Formula  Symmetry  experiment  Functional  Result
perovskite barium tin oxide  -  smallest direct gap = 3.5 eV (cubic perovskite, approximate), band gap = 3.1 eV (perovskite)  GW (G0W0@r²SCAN)  computed minimum direct band gap 3.43 eV; Z_VBM 0.77; quasiparticle weight at the conduction band minimum 0.84; computed band gap in the presence of spin-orbit coupling 2.97 eV; computed minimum vertical band gap in the presence of SOC 3.38 eV
monoclinic Ca₂NbO₆Y  #12  -  DFT (r2SCAN)  computed minimum direct band gap 3.78 eV
rhombohedral CaMn₂O₆Zr  #146  -  hybrid DFT (HSE06)  computed minimum direct band gap 1.79 eV
triclinic C₁₀H₁₀N₄O  #2  -  hybrid DFT (HSE06)  computed minimum direct band gap 3.84 eV; computed band gap in the presence of spin-orbit coupling 3.84 eV
monoclinic CsO₁₉P₅V₃  #8  -  hybrid DFT (HSE06)  computed minimum direct band gap 2.58 eV
AuAsO3  C2/m  -  hybrid DFT (HSE06)  computed minimum direct band gap 0.34 eV; computed band gap in the presence of spin-orbit coupling 0.29 eV; computed minimum vertical band gap in the presence of SOC 0.29 eV
orthorhombic AuCaSeTe₂Y  #63  -  r²SCAN+rVV10  computed minimum direct band gap 0.94 eV; computed band gap in the presence of spin-orbit coupling 0.80 eV
monoclinic AuCsPSSe₂  #12  -  hybrid DFT (HSE06)  computed minimum direct band gap 2.10 eV; computed band gap in the presence of spin-orbit coupling 2.04 eV; computed minimum vertical band gap in the presence of SOC 2.07 eV
trigonal Br₃Fr₂K  #164  -  hybrid DFT (HSE06)  computed minimum direct band gap 5.10 eV; computed band gap in the presence of spin-orbit coupling 4.89 eV; computed minimum vertical band gap in the presence of SOC 4.89 eV
monoclinic Br₄Ca₄Ge  #12  -  hybrid DFT (HSE06)  computed minimum direct band gap 1.09 eV; computed band gap in the presence of spin-orbit coupling 0.98 eV
BaLaInO4  P21/c  -  hybrid DFT (HSE06)  computed minimum direct band gap 4.30 eV; computed band gap in the presence of spin-orbit coupling 4.22 eV
rhombohedral trimagnesium dinitride  #167  Mg3N2 (anti-bixbyite, Ia-3): band gap = 2.8 eV  hybrid DFT (HSE06)  computed minimum direct band gap 2.31 eV; computed band gap in the presence of spin-orbit coupling 2.31 eV
K2Tl3Cl5  C2/m  -  hybrid DFT (HSE06)  computed minimum direct band gap 3.36 eV; computed band gap in the presence of spin-orbit coupling 3.16 eV; computed minimum vertical band gap in the presence of SOC 3.21 eV
monoclinic Li₅NbO₅  #15  -  hybrid DFT (HSE06)  computed minimum direct band gap 5.62 eV; computed band gap in the presence of spin-orbit coupling 5.54 eV
trigonal As₂Cd₂Pb  #164  -  hybrid DFT (HSE06)  computed minimum direct band gap 0.36 eV; computed band gap in the presence of spin-orbit coupling 0.06 eV; computed minimum vertical band gap in the presence of SOC 0.06 eV
RbAlBr4  Pnma  -  hybrid DFT (HSE06)  computed minimum direct band gap 5.51 eV; computed band gap in the presence of spin-orbit coupling 5.44 eV
orthorhombic GeMgO₄Zn  #74  -  DFT (r2SCAN)  computed minimum direct band gap 2.78 eV
hexagonal LaN₃Zn₃  #194  -  hybrid DFT (HSE06)  computed minimum direct band gap 1.89 eV; computed band gap in the presence of spin-orbit coupling 1.88 eV
tetragonal BN₃Sr₃  #123  -  hybrid DFT (HSE06)  computed minimum direct band gap 1.34 eV; computed band gap in the presence of spin-orbit coupling 1.30 eV
rhombohedral H₂HfS  #160  -  DFT (r2SCAN)  computed minimum direct band gap 0.82 eV; computed band gap in the presence of spin-orbit coupling 0.62 eV
KRuIrO6  P312  -  hybrid DFT (HSE06)  computed minimum direct band gap 1.37 eV
monoclinic Cr₃O₁₄P₄  #14  -  hybrid DFT (HSE06)  computed minimum direct band gap 0.46 eV
monoclinic C₁₈H₁₈O₆Zn  #5  -  hybrid DFT (HSE06)  computed minimum direct band gap 3.88 eV; computed band gap in the presence of spin-orbit coupling 3.64 eV
rhombohedral AgO₂Tl  #166  -  hybrid DFT (HSE06)  computed minimum direct band gap 0.74 eV; computed band gap in the presence of spin-orbit coupling 0.26 eV; computed minimum vertical band gap in the presence of SOC 0.73 eV